First-principles data

indium gallium oxide (amorphous, 1 In per 2 Ga), In atom (bonded to 6 O; 3.82 Å from the defect) at an O vacancy holding two H (charge 0; as two H on metals; the missing O was bonded to 2 In and 1 Ga; nearest metals Ga at 1.9 Å, Ga at 2.7 Å, In at 2.9 Å, Ga at 3.2 Å and In at 3.3 Å) | r²SCAN (remark: not checked against measurements; a learned potential made the glass; with the core hole its sign may differ) | In 1s binding energy shift without final-state effects, relative to the In average in the defect-free film -0.41 eV | In 1s binding energy shift in the initial-state approximation, relative to the same atom without the defect -0.05 eV
tetragonal SrTiO₃, Co-on-Ti substitution, charge +1, spin 1, about C1 symmetry, nucleus: O with 1 Co at 1.76 Å, 1 Ti at 2.25 Å and 4 Sr at 2.68 to 2.81 Å, 1.76 Å from the atom with the most spin | HSE06 (remark: a lower, rearranged state exists; some of the distortion may be the host's own) | PAW-sphere p spin population of the atom 0.207 electrons
amorphous SiO₂ surface with 4.1 OH nm⁻², etch step (*O)3Si(OH) + HF(g) → (*O)2SiF(OH) + *OH (HF breaking the Si-O back bond, with a neighbouring group of the surface as the proton's relay), Si site, starting Si-O bonds (Å): 1.60, 1.63, 1.64, 1.64, cell 1.45 nm² | ωB97M-V//r2SCAN+rVV10 with a CCSD(T) cluster correction (remark: not checked against measurements; one patch of a glass that a learned potential made; one site of one small amorphous model; the surface is metastable, as it has a lower form) | reaction energy from the separated reactants to the product 0.12 eV
hydroxylated monoclinic HfO₂(-111), with 2.3 terminal OH and 2.3 bridging OH per nm², reaction O-ZrCl3* + H2O → O-ZrCl2(OH)* + HCl (co-reactant's ligand exchange; following O-H* + ZrCl4 → O-ZrCl3* + HCl; the grafted Zr is bonded to two O and one OH of the surface), calculated in a cell of 1.31 square nanometers | r2SCAN+rVV10 (remark: this method missed its lab check on barriers; a higher saddle may lie on the way; the barrier may be largely the molecule's release from another site) | energy barrier relative to the adsorbed reactants 1.69 eV | energy of the transition state with respect to the infinitely separated reactants 0.18 eV | reverse activation energy relative to the adsorbed products 0.40 eV | overall ΔE‡ including the desorption step (greatest rise from any state to any that follows it) 1.89 eV
amorphous In-Ga-Zn-O (In:Ga:Zn = 4:1:1), Zn atom (bonded to 4 O at 1.95 to 2.07 Å), pristine, quenched model 5 | HSE06 on r2SCAN geometries (remark: such values missed their lab check; a learned potential made the glass) | ⁶⁷Zn NMR quadrupolar coupling parameter C_Q 27.2 MHz
Al2SbAs (P-4m2), Br on As's site, an ordered alloy | r2SCAN+rVV10 with HSE06 band edges (remark: spin-orbit coupling matters here, and is left out) | transition level ε(+2/+1) measured from the VBM 1.17 eV | transition level ε(+2/+1) measured down from the CBM 0.16 eV
otherwise H-covered 3C-SiC(001)-2×1, reaction C2H5* → H* + C2H4(g) (β-hydride elimination; the group's β H atom goes to the Si atom that bore the alkyl) at the two atoms of one dimer (Si-C2H5 and Si-H), 1.52 nm² cell | transition-state theory on rev-vdW-DF2//r2SCAN+rVV10 (remark: not checked against measurements; a lower path may exist; other bonds change too) | log k (base 10, s⁻¹), 1100 °C 0.7 | log k (base 10, s⁻¹), 1350 °C 2.7 | log k (base 10, s⁻¹), 1600 °C 4.1
near-interface Ga vacancy, SiO₂ on the polar faces of GaN, GaN side of interface 2, the N-face (000-1) of GaN facing SiO₂, 1.2 Å in, 4 N neighbours | r²SCAN (remark: one site in one model; the defect moves or rebonds away from this site; not converged with the cell's size; an unsure charge correction; the same calculation in HSE06 missed its lab check) | disproportionation energy U_eff for 2 D^q → D^(q+1) + D^(q−1), q = -2 0.24 eV
[Ce(H₂O)₈]³⁺ + NO₃⁻ ⇌ [Ce(NO₃)(H₂O)₇]²⁺ + H₂O in water, ligand, in any protonation state: nitrate | LC-ωPBE-D3(BJ)/SMD//B3LYP-D4 with no outer waters (remark: the same calculation in ωB97M-V/SMD missed its lab check; the method's mean absolute error on like measurements is 10.4 log units) | log10 of the stability constant at 25 °C 2.2
amorphous In-Ga-Zn-O (In:Ga:Zn = 2:3:1), Ga atom (bonded to 5 O; 3.66 Å from the defect) at interstitial H (charge -1; as H on metal; nearest metals In at 1.7 Å, In at 3.0 Å, Ga at 3.1 Å, Ga at 3.3 Å and Ga at 3.6 Å) | LAK on r2SCAN geometries (remark: such values missed their lab check; a learned potential made the glass; usually not the lowest form at this charge) | ⁷¹Ga quadrupole coupling C_Q (eQV_zz/h) -7.5 MHz
Ir (Fm-3m), Ir-site Y impurity at the 60° dislocation (b = 1/2⟨110⟩), b = 1/2⟨110⟩, line direction ⟨110⟩, slip plane (111), defect spacing of 8.1 Å along the line | PBEsol | distance of the lowest-energy site from the dislocation core centre 3.6 Å
non-crystalline In₂O₃, O atom (neighbours In at 2.12 Å (which has 5 O), In at 2.13 Å (5 O), In at 2.16 Å (4 O); 2.64 Å from the defect) at interstitial H (charge -1; as H on metal; nearest metals In at 1.9 Å, In at 2.0 Å, In at 2.8 Å, In at 3.0 Å and In at 3.3 Å) | HSE06 on r2SCAN geometries (remark: such values missed their lab check; a learned potential made the glass; usually not the lowest form at this charge) | ¹⁷O quadrupolar coupling constant C_Q 4.69 MHz | quadrupolar asymmetry 0.77
isolated W adatom on NH-terminated TiN(111) (1 ML NH on the sites of the next N layer) | r2SCAN+rVV10 (remark: this method missed its lab check on metal adatoms; an idealized termination; one such structure, met by chance) | adsorption energy from the free atom, once it has entered or rearranged the surface -6.956 eV
clean Co(0001), surface Co atom (bonded to 9 Co, and to C and W of the adsorbate; level with the adsorbate-free surface's top heavy atom) beside the adsorbed product of the step W(CO)5* → W(CO)4* + CO* (earlier: W(CO)6 dissociates at its bond to CO), coverage = 1.19/nm2 | RPBE ΔSCF on r2SCAN+rVV10 geometries (remark: its lab check passed, but had no case like this; its calibration, in a metal, may not carry over; the product may have lower forms; about the mean of a spin-split line) | binding energy of the Co 2p3/2 photoemission line (zero at the Fermi level, calibrated using one measured line) 778.33 eV
indium gallium oxide (amorphous, 3 In per 1 Ga), O atom (bonded to 1 In and 2 Ga; 2.42 Å from the defect) at an O vacancy (charge +2; the missing O was bonded to 3 In and 1 Ga; nearest metals In at 1.9 Å, In at 2.2 Å, Ga at 2.4 Å, In at 2.6 Å and In at 3.3 Å) | LAK on r2SCAN geometries (remark: such values missed their lab check; a learned potential made the glass) | ¹⁷O quadrupolar coupling constant C_Q 3.34 MHz
individual Sb atom on the (100) surface of W | transition-state theory on PBEsol with r2SCAN+rVV10's prefactor (remark: the same calculation in r2SCAN+rVV10 missed its lab check on barriers) | hopping rate per path in the second easiest direction at 25 °C 6.6e-13 s⁻¹ | hopping rate per path in the second easiest direction at 100 °C 6.3e-08 s⁻¹ | hopping rate per path in the second easiest direction at 250 °C 0.029 s⁻¹ | hopping rate per path in the second easiest direction at 400 °C 41 s⁻¹
Ru(acac)2(CO)₂* → Ru(acac)2(CO)* + CO* step on ruthenium (0001) bearing 15.7 adsorbed Zn atoms per nm², 1.59 nm² cell, acac: acetylacetonate | harmonic transition-state theory on RPBE//rev-vdW-DF2 (remark: may be too fast, as any rise to the separated fragments isn't counted; the reactant is unbound in this method, so this means little) | log10(kf/s⁻¹) at 200 °C -22.3 | log10(kf/s⁻¹) at 300 °C -16.3 | log10(kf/s⁻¹) at 400 °C -12.0
rhombohedral AlF₃, interstitial Ag, chemical potentials referenced to the elemental phases | HSE06 (remark: a lower state may be missing; not checked against measurements) | energy of defect formation with the Fermi level at the gap centre 2.66 eV | stable charge state q at midgap EF 1 e | formation energy E_f of the defect with charge +2 for a Fermi level at the top of the valence band -3.73 eV | formation energy E_f of the defect with charge +1 for a Fermi level at the top of the valence band -2.61 eV
layer of atomic O on the Si/Ti-terminated C54-TiSi2(131) surface, axes a < b < c, 5.4 O atoms/nm² | RPBE on rescaled rev-vdW-DF2 geometries (remark: the same calculation in rev-vdW-DF2 missed its lab check on pure metals) | mean E_ads per O from H₂O(g) with release of H₂(g), negative for exothermic adsorption -1.31 eV
gaseous Ta(CH3)4I | ωB97X-D3(BJ) | dipole moment 2.30 D
As2 Se3 (C2/m), interstitial Co | HSE06 (remark: a lower state may be missing; a charge may not be stable; this method missed its lab check) | lowest stable charge state -1 e
reaction Al(CH₃O)I* → Al(CH₃O)* + I* on Al-terminated D023-ZrAl₃(110) | RPBE//rev-vdW-DF2 | activation energy from the adsorbed reactant 0.51 eV
clean Mo(110), C atom (bonded to 3 H and C; one of 12 alike) of intact adsorbed Hf(OtBu)4, coverage = 0.65/nm2 | r2SCAN ΔSCF on r2SCAN+rVV10 geometries (remark: not checked against measurements) | core-level C 1s binding-energy shift (relative to C bonded to 3 H and C in gaseous Hf(OtBu)4, after adding the adsorbate-free surface's work function) -0.51 eV | initial-state part of the C 1s shift (relative to C bonded to 3 H and C in gaseous Hf(OtBu)4, after adding the adsorbate-free surface's work function) 1.70 eV | final-state (screening) part of the C 1s shift (relative to C bonded to 3 H and C in gaseous Hf(OtBu)4, after adding the adsorbate-free surface's work function) -2.21 eV
bare Cu(100), Cl atom (in ClH2Si; bonded to Si, and to Cu of the surface) of reacted SiH2Cl2 (split into ClH2Si (on Cu) and Cl (on Cu)), coverage 0.99 per nm² | r2SCAN ΔSCF on r2SCAN+rVV10 geometries (remark: not checked against measurements; other products may be lower) | Cl 2p3/2 BE shift (after adding the work function of the surface without adsorbates, reference: Cl attached to Si in SiH₂Cl₂ vapor) -2.63 eV | Cl 2p3/2 BE shift, initial-state part (adsorbate-free surface WF added, reference: Cl bonded to Si in gas-phase SiH₂Cl₂) 0.41 eV | electronic relaxation part of the work-function-corrected chlorine 2p3/2 XPS shift vs. Cl attached to Si in SiH₂Cl₂ vapour (Φ of the adsorbate-free surface added) -3.04 eV